1. rutile O2Sn in P42/mnm, Mg incorporated on the Sn sublattice, charge -1, spin 1/2, about Cs symmetry, nucleus: Sn with 6 O at 2.01 to 2.14 Å, 2.14 Å from the atom with the most spin: PBEsol on HSE06 geometries (remark: the isotropic part lacks core polarization) isotropic ¹¹⁹Sn hyperfine coupling constant A_iso 155 MHz, anisotropic part (A∥ − a)/2 of the ¹¹⁹Sn hyperfine interaction 3.57 MHz